Computed values

tetragonal Ga4PNSb2 (space group I-4, No. 82) | LDA | electron effective mass 0.05 electron masses
tetragonal Rb2FCl (space group P4/mmm, No. 123) | PBE | electron effective mass 0.47 electron masses
orthorhombic Be2SnSiN4 (space group Aem2, No. 39) | vdW-DF | electron effective mass 0.41 electron masses
rhombohedral ordered Ga1.5In0.5O3 (space group R3, No. 146) | r2SCAN | electron effective mass 0.23 electron masses
γ-gallium selenide, +2.4% biaxial strain in (0001), no Poisson relaxation | r2SCAN+D3(BJ) | electron effective mass 0.13 electron masses; vs observed: unstrained GaSe (phase not stated): electron mass 1.6 m_e (along c, indirect-gap conduction band minimum)
orthorhombic MgCdZn2S4 (space group Amm2, No. 38) | PBEsol | electron effective mass 0.19 electron masses
monoclinic HfZr2TiO8 (space group Pm, No. 6), uniaxial strain ∥ [001]: -0.5% | PBEsol | electron effective mass 1.15 electron masses
monoclinic Mo2SSe2Te (space group P2_1/m, No. 11), (001) plane strained biaxially by +2.4% | PBE+D3(BJ) | electron effective mass 0.79 electron masses